## orthorhombic Co3 Fe2 Pd3 (Pmmm, orthorhombic)
EAM (force field) results
V/N: 12.8 Å³/atom

## rock-salt HfN (Fm-3m)
PBE+SOC results
bulk modulus B0: 265 GPa
measured: bulk modulus 260 GPa

## rhombohedral SnC (tin carbide) (R3m, rhombohedral), (0001)-plane biaxial strain: -1.5%
DFT-PBE results
calculated lowest direct bandgap: 0.760 eV

## Ca3HgCu2O6 (P2/m)
DFT (r2SCAN) results
V/N: 12.7 Å³/atom

## rhombohedral Ge1 Mg2 O6 Sn1 (R3, rhombohedral)
PET-OMat-S (machine-learned potential) results
remark: without LO-TO splitting
highest optical phonon frequency at Γ: 664 cm⁻¹

## tetragonal Nb1 O8 Ti2 Y1 (I-4, tetragonal)
DFT-PBEsol results
formation energy: -3.10 eV/atom

## tetragonal Ba3 Ni1 O1 P2 (P4/mmm, tetragonal)
DFT (r2SCAN) results
net magnetic moment μ: 0.27 μB per atom

## rhombohedral Hg1 Mg1 S2 (R3m, rhombohedral)
PET-OMAD-S (machine-learned potential) results
Hill shear modulus: 15.23 GPa
isotropic Young's modulus in the Voigt–Reuss–Hill (VRH) scheme: 41.96 GPa
second-order elastic constant C11: 83.85 GPa
second-order elastic constant C12: 48.38 GPa
second-order elastic constant C13: 41.32 GPa
second-order elastic constant C33: 83.09 GPa

## cubic Cr1 Li1 Ru2 (Fm-3m, cubic)
DFT-PBE results
lowest zone-center optical phonon frequency (negative if imaginary): 101.1 cm⁻¹

## cubic Al1 Ga1 P2 (F-43m, cubic)
MACE-MPA-0 (machine-learned potential) results
configurational energy (R3m ordering taken as zero): -0.075 meV atom⁻¹

## cubic BTO (Pm-3m, cubic)
DFT (r2SCAN) results
relative total energy (P4mm phase taken as zero): 6.76 meV atom⁻¹

## Ba2ScTaO6 (Pmm2)
DFT-PBE results
cell parameter a: 4.130 Å
lattice parameter b: 8.393 Å
length of lattice vector c: 4.154 Å
theoretical density: 6.880 g/cm^3
average distance from each atom to its closest neighbor: 2.176 Å

## orthorhombic C1 O8 Si2 Sn1 (Cmmm, orthorhombic)
DFT (r2SCAN) results
remark: without LO-TO splitting
highest optical phonon frequency at Γ: 973 cm⁻¹

## CsLiNb2O6 (R32)
SevenNet-0 (machine-learned potential) results
V/N: 13.6 Å³/atom

## trigonal Cu2 Ga1 O4 Sc1 (P-3m1, trigonal)
hybrid DFT (HSE06) results
calculated lowest direct bandgap: 3.657 eV

## WC-type MoN (P-6m2), -2% biaxial strain in the (10-10) plane
DFT-PBE results
density of states within about 0.2 eV of the Fermi energy: 0.537 states/eV per atom
avg. Fermi velocity vF: 6.264 10⁵ m/s
E(ε) − E(0): 20.09 meV atom⁻¹
average in-plane stress (tensile positive): -16.08 GPa

## rhombohedral C5 Pb2 Si3 (R3m, rhombohedral)
PET-OMAD-S (machine-learned potential) results
second-order elastic constant C44: 61.77 GPa

## trigonal Cr1 S2 Se2 Ta1 (P3m1, trigonal), (0001)-plane biaxial strain: -0.75%
rev-vdW-DF2 results
V/N: 18.8 Å³/atom

## monoclinic Mo1 Se2 Te2 Zr1 (Cm, monoclinic), ε_[001] = +1%, uniaxial
PBE+D3(BJ) results
largest Se–ligand distance in the first coordination shell: 2.639 Å
⟨ε⊥⟩: -0.268 %

## orthorhombic O9 Sn1 Sr3 Zr2 (Cmmm, orthorhombic), at p = 12 GPa
DFT-PBEsol results
remark: doubtful
mh* (harmonic average over directions): 1.134 m₀

## orthorhombic Ba1 Ca1 O6 Ti2 (Pmm2, orthorhombic), ε_[010] = +1.5%, uniaxial
rigid-ion Morse (force field) results
remark: doubtful
V/N: 12.2 Å³/atom

## Zn3S2Se (I-4m2)
LAK results
V/N: 21.4 Å³/atom

## Sb2 Se1 Te2, 2D form, uniaxial ε = +3% along the shortest lattice translation
PBE+D3(BJ) results
mh* (harmonic average over directions): 0.400 m₀

## cubic Fe (iron) (Fm-3m, cubic), ferromagnetic configuration
DFT-PBEsol results
remark: doubtful
largest on-site spin moment: 0.093 μ_B
measured: Fe (γ, Fm-3m): ordered moment 0.7 μB (for Fe, neutron diffraction)

## NbRu2Al (Fm-3m)
DFT (LDA) results
density of states within about 0.2 eV of the Fermi energy: 0.079 states/eV per atom

## tetragonal Al1 As3 Ga2 (I-4m2, tetragonal)
rSCAN results
mh* (harmonic average over directions): 0.166 m₀

## Sn2BiTaO6 (P4/mmm), on the lattice of Pb2BiTaO6
DFT-PBEsol results
average distance from each atom to its closest neighbor: 2.222 Å
⟨dNN⟩ (Sn site, 12-fold coordination): 2.985 Å

## tetragonal S1 Te1 Zn2 (P-4m2, tetragonal), biaxially strained by -3% in the (001) plane, cell otherwise fixed
HSE06@PBE results
calculated lowest direct bandgap: 1.794 eV

## orthorhombic Ir2 Ti3 W3 (Pmm2, orthorhombic), (001)-plane biaxial strain: -2.4%
DFT-PBEsol results
V/N: 14.7 Å³/atom

## IrNiSi4 (R-3m), at 2.5 GPa
DFT-PBEsol results
V/N: 14.0 Å³/atom

## rhombohedral Ge1 Mg1 O6 Ti2 (R3, rhombohedral), (11-20)-plane biaxial strain: -1.5%
SevenNet-0+D3(BJ) (machine-learned potential) results
V/N: 10.9 Å³/atom

## Cd3SeTe2 (P3m1)
HSE06@PBE results
calculated Eg: 1.02 eV